First-principles data

methylated amorphous SiO2 with 2.8 Si-CH3/nm² and 1.4 OH/nm² (model of SiOCH), reaction O-[C3H9Si]* + AlCl3 → O-AlCl2* + [C3H9Si]Cl at a full inhibitor layer of (dimethylamino)trimethylsilane (bound by SiMe3(NMe2) + H* → SiC3H9* + C2H7N; 0.7 per nm²), 1.45 nm² surface unit cell / r2SCAN+rVV10 (remark: one patch of a glass that a learned potential made; the slab may have a lower form) / qB(reacting O, TS) from Bader charge analysis: -1.67 e / qB(reacting Si, TS) from Bader charge analysis: 2.85 e / qB(reacting Al, TS) from Bader charge analysis: 2.50 e / qB(reacting Cl, TS) from Bader charge analysis: -0.78 e
amorphous Al2O3 with 7.2×10¹⁴ OH/cm², reaction [C3H7O]* + Mo(CO)6 → [C3H7O]Mo(CO)5* + CO at a full inhibitor layer of isopropanol (bound by iPrOH + OH* → C3H7O* + H2O; 3.6 per nm²), 1.11 nm² surface unit cell / r2SCAN+rVV10 (remark: one patch of a glass that a learned potential made; the slab has a lower form) / qB(reacting O, TS) from Bader charge analysis: -1.37 e / qB(reacting Mo, TS) from Bader charge analysis: 1.44 e / qB(reacting C, TS) from Bader charge analysis: 1.16 e
hydroxylated HfO2 (monoclinic) (-111), 2.3 terminal + 2.3 bridging OH/nm^2, reaction O-H* + RuCp2 → O-Ru(C5H5)* + CpH (first ligand exchange), surface cell area 1.31 nm² / r2SCAN+rVV10 (remark: the reference surface relaxed to a lower form) / net charge of the reacting O atom from Bader analysis of the transition state: -1.28 e / net charge of the reacting H atom from Bader analysis of the transition state: 0.17 e / net charge of the reacting Ru atom from Bader analysis of the transition state: 0.79 e
Cu2O(100) with 5.6 bridging OH/nm² (model of native copper oxide), reaction O-H* + CoCp(CO)2 → O-Co(CO)2* + CpH (CoCp(CO)2 = dicarbonyl(cyclopentadienyl)cobalt), 1.43 nm² surface unit cell / r2SCAN+rVV10 (remark: its electronic state is in doubt) / qB(reacting O, TS) from Bader charge analysis: -1.11 e / qB(reacting H, TS) from Bader charge analysis: 0.40 e / qB(reacting Co, TS) from Bader charge analysis: 0.77 e
amorphous Ta2O5 with 4.7 OH per nm², etch step *Ta + *OH + HF(g) → *Ta-F + H2O(g) (HF turning OH into H2O), at a site with one Ta that starts bonded to O at 1.88, O at 1.93, O at 1.98, O at 2.01, O at 2.02 and O at 2.14 Å, 1.27 nm² cell / r2SCAN+rVV10 (remark: one patch of a glass that a learned potential made; the saddle covers only a later part of the step; the surface is metastable, as it has a lower form; charges from the smooth valence density) / Bader charge QB (reacting O, TS): -1.29 e / Bader charge QB (reacting F, TS): -0.80 e / Bader charge QB (reacting H, TS): 0.71 e
β-Si3N4(0001) surface with OH and NH densities of 6.0 and 6.0 nm⁻², respectively, reaction O-H* + Ru(cymene)(chd) → O-Ru(cymene)(chd·H)* (Ru(cymene)(chd) = (1,3-cyclohexadiene)(p-cymene)ruthenium), 1.50 nm² surface unit cell / r2SCAN+rVV10 (remark: the slab has a lower form) / qB(reacting O, TS) from Bader charge analysis: -1.57 e / qB(reacting H, TS) from Bader charge analysis: 0.13 e / qB(reacting Ru, TS) from Bader charge analysis: 0.82 e / qB(reacting C, TS) from Bader charge analysis: -0.09 e
Rh(111) with a terrace O density of 1.0 per nm², etch step *Rh + *O → RhO(g) (the Rh is an adatom, and takes O from the terrace), surface unit cell of 0.99 nm² / r2SCAN+rVV10 (remark: r2SCAN+rVV10's magnetism here may be an artefact) / Bader charge of the reacting O atom in the activated complex: -0.84 e
amorphous InGaZnO4 with 6.9×10¹⁴ OH/cm², reaction O-H* + Hf(NMe2)4 → O-Hf(NMe2)3* + HNMe2 (Hf(NMe2)4 = tetrakis(dimethylamido)hafnium) at a full inhibitor layer of aniline (bound by aniline + OH* → C6H6N* + H2O; 4.3 per nm²), 1.16 nm² surface unit cell / r2SCAN+rVV10 (remark: may be too low, as electrons probably enter the slab's coarsely sampled conduction band; one patch of a glass that a learned potential made; the slab has a lower form) / qB(reacting O, TS) from Bader charge analysis: -1.29 e / qB(reacting H, TS) from Bader charge analysis: 0.53 e / qB(reacting Hf, TS) from Bader charge analysis: 2.50 e / qB(reacting N, TS) from Bader charge analysis: -1.21 e
Co native oxide surface model: wurtzite CoO(0001), 5.7 OH/nm², all bridging, reaction OH* + BuSH → SBu* + H2O (BuSH = butanethiol), 1.40 nm² surface unit cell / r2SCAN+rVV10 / qB(reacting O, TS) from Bader charge analysis: -1.22 e / qB(reacting S, TS) from Bader charge analysis: -0.17 e / qB(reacting H, TS) from Bader charge analysis: 0.16 e
amorphous TiO2 with 4.1×10¹⁴ OH/cm², reaction O-H* + Ti(NMe2)4 → O-Ti(NMe2)3* + HNMe2 (Ti(NMe2)4 = tetrakis(dimethylamido)titanium) at a full inhibitor layer of bis(dimethylamino)dimethylsilane (bound by SiMe2(NMe2)2 + H* → SiC4H12N* + C2H7N; 2.0 per nm²), 1.46 nm² surface unit cell / r2SCAN+rVV10 (remark: one patch of a glass that a learned potential made) / qB(reacting O, TS) from Bader charge analysis: -1.23 e / qB(reacting H, TS) from Bader charge analysis: 0.42 e / qB(reacting Ti, TS) from Bader charge analysis: 2.05 e / qB(reacting N, TS) from Bader charge analysis: -1.15 e
hydroxylated monoclinic ZrO2(-111), with 4.5 bridging OH per nm², reaction O-H* + O-HfCl3* → (O)2HfCl2* + HCl (later ligand exchange; following O-H* + HfCl4 → O-HfCl3* + HCl; the grafted Hf is bonded to two O and one OH of the surface), 1.33 nm² cell / r2SCAN+rVV10 (remark: the saddle may be that of another motion) / net charge of the reacting O atom from Bader analysis of the transition state: -1.34 e / net charge of the reacting H atom from Bader analysis of the transition state: 0.36 e / net charge of the reacting Hf atom from Bader analysis of the transition state: 2.52 e / net charge of the reacting Cl atom from Bader analysis of the transition state: -0.33 e
bare Ru(0001), reaction [C2H5O]* + Ru(chd)(CO)3 → [C2H5O]Ru(chd)(CO)2* + CO (Ru(chd)(CO)3 = tricarbonyl(1,3-cyclohexadiene)ruthenium) at a full inhibitor layer of ethanol (bound by EtOH → C2H5O* + ½ H2; 5.7 per nm²), 1.57 nm² cell / r2SCAN+rVV10 / qB(reacting O, TS) from Bader charge analysis: -1.11 e / qB(reacting Ru, TS) from Bader charge analysis: 0.76 e / qB(reacting C, TS) from Bader charge analysis: 0.80 e